First-principles data

CaYSe<sub>2</sub> (P4/mmm), zirconium atom occupying a calcium lattice site, 1 in 8 by r²SCAN+SOC → density of states within about 0.4 eV of the Fermi level 0.339 states/eV per atom
Sr2Ni4Ga3Sn (C222), Li substituting for Ga (4-fold site), 1 in 9 by GGA-PBEsol → density of states within about 0.4 eV of the Fermi level 0.615 states/eV per atom
B2 PdAl by sX-LDA → density of states within about 0.4 eV of the Fermi level 0.248 states/eV per atom
TiTa5NiPt (Pmm2) by HSE12s → volume 16.4 Å³ per atom
Mo2CoAl9 (P1) by GGA-PBEsol → density of states within about 0.4 eV of the Fermi level 0.512 states/eV per atom
chalcopyrite MgSiAs2 (I-42d), Ru substituting for Mg, 1 in 10 by mTASK → net spin moment of the cell 2.002 μB, largest spin moment on one atom 1.388 μB
Ru<sub>5</sub>Co (R32), neutral vacancy on the cobalt sublattice, 24-atom cell, Ru-rich by r²SCAN (remark: doubtful: it includes the strain energy of another functional's geometry) → defect formation energy 2.50 eV
UBC (Cmcm), (100) surface, 5.4 Å film by SG4 → work function 3.43 eV
PtCu<sub>3</sub> (Pm-3m) by SG4 → density of states within about 0.4 eV of the Fermi level 0.514 states/eV per atom
Y<sub>4</sub>InS<sub>2</sub> (P2<sub>1</sub>/m), neutral interstitial sulfur, 28-atom cell by r²SCAN → density of states within about 0.4 eV of the Fermi level 0.545 states/eV per atom
CdI2-type silicon(IV) sulfide, manganese atom occupying a silicon lattice site, 1 in 9 by r²SCAN+rVV10 → computed widest gap near the Fermi level 1.290 eV, computed gap between filled and empty levels 1.290 eV
MgYAu2 (P4/mmm) by GGA-PBEsol → density of states within about 0.4 eV of the Fermi level 0.516 states/eV per atom